Computed values

Within harmonic transition-state theory on RPBE//rev-vdW-DF2, the dissociation step *MoO(OH)Br<sub>2</sub> → *MoOBr<sub>2</sub> + *OH on the (321) facet of Mo (remark: a pose with a barely broken bond is lower; further bonds break past the saddle) is found to have a log10 of the backward rate constant in s⁻¹ (300 °C, per site at unit coverages) of 5.4.
Within PBE0-D3(BJ)/SMD//B3LYP-D4 with 12 explicit outer waters, the aqueous half-reaction [Ru(OH)(H2O)5]²⁺ + e⁻ ⇌ [Ru(OH)(H2O)5]⁺ (remark: the method's mean absolute error on like measurements is 0.19 V) is found to have a standard reduction potential vs SHE of -0.35 V.
gaseous Rh(C2H4)(acac) (acac: acetylacetonate) was studied in ωB97M-V//ωB97X-D3(BJ), where its ground-state spin multiplicity equals 1.
the gas-phase dissociative electron attachment e⁻ + Ta(NtBu)Br2 → TaBr2⁻ + NtBu was studied in ωB97M-V//ωB97X-D3(BJ) (remark: not checked against measurements; a ground state's spin is unsure), where its thermochemical threshold energy at 0 K equals 4.28 eV.
Within r²SCAN-D4//ωB97X-D3(BJ), gaseous AlMe(iPr) (name: isopropyl(methyl)aluminium) is found to have an adiabatic ionization energy of 6.15 eV.
Within PBEsol ΔSCF on r²SCAN+rVV10 geometries, a surface O atom (bonded to Ir, and to C of the adsorbate; 0.8 Å above the adsorbate-free surface's top heavy atom) beside reacted CF2 (split into CF (on Ir and O) and F (on Ir)) on Ir(111)-(2×2) with 0.25 ML of O in fcc sites (adsorption density 0.98 nm⁻²) (remark: its lab check passed, but had no case like this; other products may be lower) is found to have a core-level O 1s binding energy (from the Fermi level, calibrated to one measured line) of 531.17 eV.
Within rev-vdW-DF2//r²SCAN+rVV10, the reaction HfCl4 → HfCl3* + Cl* at a full inhibitor layer of methanethiol (bound by MeSH → CH3S* + ½ H2; 6.3 per nm²) on bare Ru(0001) (1.57 nm² cell) (remark: not checked against measurements) is found to have a reaction energy (from the separated reactants to the adsorbed products) of -0.38 eV.
Within transition-state theory on rev-vdW-DF2//r²SCAN+rVV10, (diisopropylamino)silane adsorbed on a full inhibitor layer of aniline (bound by aniline → C6H6N* + ½ H2; 5.4 per nm²) on bare Cu(111) surface (at a gas pressure of 10 Pa, in a 1.48 nm² simulation cell) (remark: not checked against measurements; with estimated vibrations) is found to have a log10 of the equilibrium fractional coverage by the intact molecule, ignoring reactions (250 °C) of -10.6.
A Si atom (bonded to 4 O at 1.61 to 1.64 Å; 4.0 Å into the amorphous SiO2 from the interface) in a stack of SiO2 on 3C-SiC(001) was studied in r²SCAN ΔSCF on HSE06 geometries (remark: atoms' shifts narrowly missed their lab check; one small model of the interface; the frozen core made Si's shifts 12% too large in test molecules; includes this model's interface dipole), where its core-level Si 2p binding-energy shift (relative to the mean line inside the 3C-SiC) equals 2.81 eV.
An interstitial O atom (O<sub>i</sub>) in wurtzite gallium nitride (space group P6<sub>3</sub>mc, #186) (defect charge +1, spin moment 1 μ<sub>B</sub>, scattering by free carriers excluded, direction-averaged) was studied in PBEsol (partly with r²SCAN force constants) + T-matrix and Boltzmann transport (remark: the same calculation in r2SCAN missed its lab check on dopants that give free carriers; the defect's scattering is probably a little low; leaves out scattering by the defect's spin or reorientation; from a small supercell, whose images affect the defect strongly), where its threshold defect concentration (lowering the lattice thermal conductivity at 300 K by 10%) equals 8.7e+18 cm⁻³ and its threshold defect concentration (lowering the lattice thermal conductivity at 300 K by 50%) equals 1.2e+20 cm⁻³.
Si–N bond cleavage by aqueous HF<sub>2</sub>⁻ in the silicon nitride cluster model SiF<sub>3</sub>-NH<sub>2</sub> (explicit solvation by 3 further H2O, 1 mol dm⁻³ etchant, by an associative mechanism) was studied in ωB97M-V/C-PCM//B3LYP-D4 (remark: this method missed its lab check; no saddle was found, so a constrained structure stands in for it), where its Gibbs energy of the first transition state relative to the separated reactants (Si-F forms, 25 °C) equals 35.6 kJ/mol.
Cr incorporated on the Ga sublattice (Cr<sub>Ga</sub>) in monoclinic IGZO (InGaZnO<sub>4</sub>) (space group P2/m, #10) (Ga and Zn ordered in rows, charge 0, spin 3/2, about Cs symmetry, nucleus: Cr with 5 O at 1.90 to 2.04 Å, part of the defect and with the most spin) was studied in r²SCAN on HSE06 geometries (remark: not checked against measurements), where its quadrupole coupling eQVzz/h of ⁵³Cr equals -17.0 MHz.
Within transition-state theory on ωB97M-V//PBE0-D3(BJ), the gas-phase reaction BiH2(iBu) → BiH + isobutane (remark: not checked against measurements; the products need a change of spin) is found to have a log10 of the high-pressure rate constant in s⁻¹ (200 °C) of -3.2, a log10 of the high-pressure rate constant in s⁻¹ (300 °C) of -0.3 and a log10 of the high-pressure rate constant in s⁻¹ (400 °C) of 1.8.
An interstitial C atom (C<sub>i</sub>) in cubic scandium trialuminide (Al<sub>3</sub>Sc) (space group Pm-3m, #221) (energetically preferred site, C with 4 Al and 2 Sc neighbors, CH<sub>4</sub> as the C source, H<sub>2</sub> released) was studied in DFT (r2SCAN) (remark: not checked against measurements), where its solution energy (without zero-point energy) equals 2.28 eV and its solution energy (with zero-point energy) equals 1.73 eV.
Within r²SCAN-D4//ωB97X-D3(BJ), the gas-phase dissociation Rh(EtCp)(C2H4)2 → Rh(EtCp)(C2H4) + C2H4 (remark: not checked against measurements) is found to have a bond dissociation energy at 0 K of 1.79 eV.
Within DFT-PBEsol, Be incorporated on the Si sublattice (Be<sub>Si</sub>) in 3C-silicon carbide (space group F-43m, #216) (charge state -1, 1 unpaired electron) (remark: its small supercell probably lowers the symmetry; from a small supercell, whose images affect the defect strongly) is found to have a distance from Be to C (the nearest C) of 1.84 Å, a distance from Be to C (the 2nd to 3rd nearest C) of 1.85 Å and a distance from Be to C (the 4th nearest C) of 2.12 Å.
The etch step (*O)4Si + HF(g) → (*O)3SiF + *OH (HF breaking the Si-O back bond) on bare α-quartz SiO2(0001), closed by siloxane bridges (1.44 nm² cell) was studied in transition-state theory on RPBE//r²SCAN+rVV10 (remark: r2SCAN+rVV10 missed its lab check on barriers; a higher saddle may lie on the way), where its log10 of the rate of crossing the barrier in s⁻¹ (from the gas at 1 Torr, per free site, 25 °C) equals -37.0, its log10 of the rate of crossing the barrier in s⁻¹ (from the gas at 1 Torr, per free site, 250 °C) equals -20.3 and its log10 of the rate of crossing the barrier in s⁻¹ (from the gas at 1 Torr, per free site, 600 °C) equals -11.3.
an O dangling bond (backed by one Si) near the interface of SiO2 on Si0.75Ge0.25(001) strained to Si (5.3 Å into the amorphous SiO2 from interface 1, total charge 0, reaction: O-H → bare O + H on a nearby anion) was studied in r²SCAN + harmonic transition-state theory (remark: one path at one site in one model; only H's modes are counted; no tunnelling; not checked against measurements), where its kinetic isotope effect on the forward rate, hydrogen over deuterium (at 125 °C) equals 2.6, its kinetic isotope effect on the forward rate, hydrogen over deuterium (at 400 °C) equals 2.0, its kinetic isotope effect on the reverse rate, hydrogen over deuterium (at 125 °C) equals 2.7 and its kinetic isotope effect on the reverse rate, hydrogen over deuterium (at 400 °C) equals 2.0.
In substituting for Zn at an intrinsic stacking fault (ISF) on (111) in cubic zinc telluride (ZnTe) (space group F-43m, #216) (charge state +1) was studied in HSE06 on r²SCAN geometries (remark: not checked against measurements), where its segregation energy (on the site nearest the fault plane, negative if bound, from the side of the polar fault on which the guest's energy is lower) equals -0.007 eV.
An O atom (bonded to 3 Ga; 3.86 Å from the defect) at interstitial H (charge -1; as H on metal; nearest metals Zn at 1.7 Å, Ga at 1.7 Å, Zn at 3.1 Å, Ga at 3.2 Å and Zn at 3.2 Å) in a-GaZnO (Ga:Zn = 5:1) was studied in HSE06 on r²SCAN geometries (remark: such values missed their lab check; a learned potential made the glass; usually not the lowest form at this charge; includes a lasting rearrangement of the glass), where its quadrupole coupling C_Q of ¹⁷O equals 3.14 MHz.
Within ωB97X-D3(BJ), gaseous InMeF⁺ (singlet, cation of: fluoro(methyl)indium) is found to have a zero-point energy of 1.044 eV, a lowest harmonic wavenumber of 131 cm-1 and a highest harmonic wavenumber of 3208 cm-1.
a shorted MFM capacitor with a Pca21 Hf<sub>0.5</sub>Zr<sub>0.5</sub>O<sub>2</sub>(001) ferroelectric layer and SrVO<sub>3</sub>(001) electrodes (VO<sub>2</sub> termination) (8 cation planes thick, ordered alloy, cubic perovskite SrVO3 strained to fit the film, abrupt single-domain model, polarization counted from cubic fluorite) was studied in LDA on r²SCAN+rVV10 geometries (remark: the same calculation in HSE06 missed its lab check; the electrode is strained by up to 6.8%; an electrode reconstructed; sensitive to spin), where its electron barrier (interface that the polarization points away from) equals 2.31 eV, its electron barrier (interface that the polarization points toward) equals 2.38 eV, its hole barrier (interface that the polarization points away from) equals 1.68 eV and its hole barrier (interface that the polarization points toward) equals 1.61 eV.
Within r²SCAN-D4//ωB97X-D3(BJ), the gas-phase dissociative ionization e⁻ + MgCp(SH) → Mg(SH)⁺ + Cp + 2 e⁻ (remark: not checked against measurements) is found to have a thermochemical threshold energy at 0 K of 10.80 eV.
Within hybrid DFT (HSE06), wurtzite ZnO with 33.3% Mg on the cation sublattice (zero external stress, random alloy modelled by one Zn<sub>32</sub>Mg<sub>16</sub>O<sub>48</sub> SQS) (remark: not checked against measurements) is found to have an electromechanical coupling kt² of 10.9 %.
Within DFT (LDA), 3L MoS<sub>2</sub> (AbA/BcB/AbA) (notation starts at the bottom, capitals mark anions, charge added by symmetric dual gating, carriers thermalized at 300 K, structure kept fixed) (remark: not checked against measurements) is found to have a share of the carriers on layer 1 from the bottom with 1×10¹³ electrons per cm² of 0.32, a share of the carriers on layer 2 from the bottom with 1×10¹³ electrons per cm² of 0.37, a share of the carriers on layer 3 from the bottom with 1×10¹³ electrons per cm² of 0.32, a share of the carriers on layer 1 from the bottom with 3×10¹³ electrons per cm² of 0.33, a share of the carriers on layer 2 from the bottom with 3×10¹³ electrons per cm² of 0.34 and a share of the carriers on layer 3 from the bottom with 3×10¹³ electrons per cm² of 0.33.
Within ωB97X-D3(BJ), gaseous SnOI2⁻ (doublet, anion of: diiodooxotin) is found to have a Sn-O distance of 1.876 Å, a Sn-I distance (center to ligand) of 2.778 Å, a I-Sn-I angle of 99 degrees and a I-Sn-O angle of 112 degrees.
Within rev-vdW-DF2, the reaction (CH3)3CN* → CH3C(CH2)(CH3)N* + H* on Si-terminated hexagonal MoSi2(10-11) (remark: the surface itself rearranges) is found to have a C-H distance in the transition state (breaking bond) of 1.64 Å, a magnitude of the transition state's imaginary frequency (rigid slab) of 935 cm-1, a net Bader charge on the adsorbate in the transition state of -1.74 e and a zero-point correction to the forward barrier of -0.17 eV.
Within r²SCAN ΔSCF on r²SCAN+rVV10 geometries, an F atom (bonded to Ta; one of 4 alike) of intact adsorbed TaF5 on Al<sub>2</sub>O<sub>3</sub> (amorphous, 7.2 surface OH per nm²) (adsorption density 0.90 nm⁻²) (remark: not checked against measurements; one small patch, and a learned potential made the glass; the surface is metastable, as it has a lower form; a bond of the surface opens) is found to have a core-level F 1s binding-energy shift (relative to F bonded to Ta in gaseous TaF5, 1.88 Å from its heavy neighbour) of -3.03 eV, an initial-state part of the F 1s shift (relative to F bonded to Ta in gaseous TaF5, 1.88 Å from its heavy neighbour) of -1.98 eV and a final-state (screening) part of the F 1s shift (relative to F bonded to Ta in gaseous TaF5, 1.88 Å from its heavy neighbour) of -1.05 eV.
A surface Ta atom (bonded to 10 Ta; level with the surface's top heavy atom; one of 16 alike) of bare Ta(110) was studied in RPBE ΔSCF on r²SCAN+rVV10 geometries, where its core-level Ta 4f7/2 binding energy (from the Fermi level, calibrated to one measured line) equals 21.89 eV and its core-level Ta 4f7/2 binding-energy shift (relative to the substrate's own line) equals 0.33 eV.
The reaction Ru(EtCp)2 → C14H17Ru* + H* (by C-H scission, on the surface's metal atoms; Ru(EtCp)2 = bis(ethylcyclopentadienyl)ruthenium) at a full inhibitor layer of isopropanol (bound by iPrOH → C3H7O* + ½ H2; 5.0 per nm²), less one molecule per cell, on bare TiN(100) (1.78 nm² cell, gas at 10 Pa) was studied in transition-state theory on optB88-vdW//r²SCAN+rVV10 (remark: not checked against measurements; assumes that the H is carried off; with estimated vibrations), where its log10 of the net rate per site in s⁻¹, ignoring competing reactions (150 °C) equals -14.9, its log10 of the net rate per site in s⁻¹, ignoring competing reactions (250 °C) equals -12.2 and its log10 of the net rate per site in s⁻¹, ignoring competing reactions (350 °C) equals -10.4.
Within RPBE//rev-vdW-DF2, the reaction WO2I2* → WOI2* + O* on Si-terminated tetragonal WSi2(112) (remark: the surface itself rearranges; an earlier saddle may be higher; no saddle was found on the path) is found to have an energy of the proposed path's top above the adsorbed reactant of 0.62 eV and an energy of the proposed path's top relative to the gas-phase reactant of -0.88 eV.
Within HSE06 ΔSCF on r²SCAN+rVV10 geometries, an O atom (bonded to H and C, and to Hf of the surface; donating an H bond to O) of intact adsorbed iPrOH on hydroxyl-covered monoclinic HfO<sub>2</sub>(-111) with OH densities of 2.3 nm⁻² (terminal) and 2.3 nm⁻² (bridging) (adsorption density 0.76 nm⁻²) (remark: not checked against measurements) is found to have a core-level O 1s binding-energy shift (relative to O bonded to H and C in gaseous iPrOH) of -0.86 eV.